DFT results

formula  symmetry  functional  remark  result
Tm2O2(CN2)  No. 164  DFT-r2SCAN  4f moments left out  magnetization M 0.0 μB per atom
VMo3O6  No. 7  DFT-r2SCAN  -  largest site-resolved magnetic moment 1.48 μ_B; volume magnetization μ0M 0.00 T; absolute value of the spin polarization at EF 0.0 %
Rb2LiCrF6  No. 225  r2SCAN+U  -  enthalpy of formation -3.2 eV per atom
Y4IrGa12  No. 229  DFT-r2SCAN  -  V/N 18 Å³/atom
K4V2O7 (tetrapotassium divanadate)  No. 12  DFT-r2SCAN  -  V/N 19 Å³/atom
MnPtBe2  No. 225  DFT-PBE  -  calculated Eg 0.0 eV
VMn4B2P  No. 140  DFT-r2SCAN  -  largest site-resolved magnetic moment 2.45 μ_B; volume magnetization μ0M 1.17 T; absolute value of the spin polarization at EF 35 %
NaGaH4  Cmcm  DFT-r2SCAN  -  density 2.06 g cm⁻³; energy above the convex hull of competing phases -17 meV/atom; cohesive energy per atom 2.37 eV per atom